compound  space group  case  functional  result
CuIr3  Cmmm  +2.4% uniaxial strain along [100], other dimensions held  DFT (PBEsol)  mean NN distance 2.670 Å; distance from copper to the closest atom in its first coordination shell 2.670 Å; maximum first-shell bond length around copper 2.720 Å
ordered SnSe0.6Te0.4  Immm, #71  keeping the Pb5Se3Te2 lattice  r2SCAN meta-GGA  mean NN distance 3.114 Å; avg. NN distance at the Sn site (6 neighbors) 3.165 Å
BCo2SiY  I4mm, #107  keeping the ScCo2BSi lattice  r2SCAN meta-GGA  mean NN distance 2.216 Å; avg. NN distance at the Y site (16 neighbors) 2.827 Å
Al2B2La  P-3m1, #164  keeping the LaAl2C2 lattice  r2SCAN meta-GGA  mean NN distance 2.236 Å; avg. NN distance at the B site (4 neighbors) 2.137 Å